{"formula": "Ba3Si6O12N2", "sg": "R-3", "xc": "r2SCAN", "G [GPa]": 43, "Young's modulus of elasticity [GPa]": 109}
{"formula": "Sc3Ta2S10", "sg": "C2/m", "xc": "r2SCAN+D4", "G [GPa]": 20, "Young's modulus of elasticity [GPa]": 51}
{"formula": "cubic La3NBr3", "sg": "I4_132", "xc": "r2SCAN+rVV10", "G [GPa]": 28, "Young's modulus of elasticity [GPa]": 71}
{"formula": "rhombohedral Li2Pd2Be", "sg": "R-3m", "xc": "r2SCAN", "G [GPa]": 30, "Young's modulus of elasticity [GPa]": 81}
{"formula": "monoclinic PbLu5Y6O18", "sg": "Pm", "xc": "r2SCAN", "G [GPa]": 59, "Young's modulus of elasticity [GPa]": 155}
{"formula": "ZrGa2Al", "sg": "P4/mmm", "xc": "r2SCAN", "G [GPa]": 44, "Young's modulus of elasticity [GPa]": 117}
{"formula": "rhombohedral AgNb2Se4", "sg": "R-3m", "xc": "r2SCAN+rVV10", "G [GPa]": 23, "Young's modulus of elasticity [GPa]": 61}
{"formula": "Ca2Ge", "sg": "Fm-3m", "xc": "r2SCAN", "G [GPa]": 27, "Young's modulus of elasticity [GPa]": 66}